First-principles data

In experiments on Te (P3121), the band gap is 0.33 eV (0 K). trigonal Te (P3121) was studied in PBE+D3 (remark: doubtful: the gap is so narrow that the bands may be crossed or inverted), where its computed band gap equals 0.10 eV.
ZrSi2O6 (C2) (+2% uniaxial strain along [100]) was studied in RPBE, where its computed band gap equals 5.22 eV.
Experiment gives LiNbO3 (R3c) a band gap of 4.0 eV (approximate). Within PBEsol, ilmenite LN is found to have a computed band gap of 3.97 eV.
Within PBEsol, HfWO5 (Pmn21) is found to have a computed band gap of 0.83 eV.
MgCdZn2S4 (Amm2) (+1.2% biaxial strain in the (010) plane) was studied in HSE06@PBE, where its computed band gap equals 2.89 eV.
Within PBE+D3(BJ), TaNbMo2S8 (Imm2) (+1% biaxial strain in the (010) plane) is found to have a computed band gap of 0.00 eV.
Within revTPSS, TaWRe2P4 (Amm2) is found to have a computed band gap of 0.00 eV.
TiPbCSn (P3m1) (at 4 GPa) was studied in RPBE, where its computed band gap equals 0.00 eV.
Within HSE06@PBE, YBiSbO4Br (I4/mmm) (+1.5% biaxial strain in the (001) plane) is found to have a computed band gap of 1.66 eV.
TaNbO5 (Pm) was studied in LDA, where its computed band gap equals 1.67 eV.
In the lab, SiSe2 (phase not stated) shows a band gap of 2.4 eV. silicon(IV) selenide (P-3m1) was studied in PBE+D3(BJ), where its computed band gap equals 0.33 eV.
WTa3Se2Te6 (P3m1) was studied in LDA (VWN), where its computed band gap equals 0.00 eV.
Within r2SCAN, La2CuHfS6 (Fm-3m) is found to have a computed band gap of 0.00 eV.
Na2CuCl3 (P-3m1) (at 3 GPa) was studied in WC, where its computed band gap equals 2.26 eV.
Within rSCAN, Ge2ZrNbO6 (Pmm2) (at 3 GPa) is found to have a computed band gap of 0.00 eV.
Within PBE+D3(BJ), AlB3N4 (Imm2) (at 0.5 GPa) is found to have a computed band gap of 2.19 eV.